Calculated properties

Crystal; Symmetry; Method; Result
AgNiFeF6; P42/mmc, tetragonal; r²SCAN+U; density 4.65 g/cm³
Mg2SCl2; P-3m1; r²SCAN+rVV10; "density 2.48 g/cm³; energy above competing phases 3 meV/atom; cohesive energy 3.88 eV/atom"
Fe2CoB; Pna21, orthorhombic; DFT (PBE); "density 7.78 g/cm³; energy above competing phases 14 meV/atom; cohesive energy 5.50 eV/atom; states at Fermi level 0.57 per eV per atom"
Zr6Ta3Mo2C9; I4/mmm; r2SCAN meta-GGA; "density 9.04 g/cm³; energy above competing phases 24 meV/atom; cohesive energy 7.71 eV/atom; states at Fermi level 0.21 per eV per atom"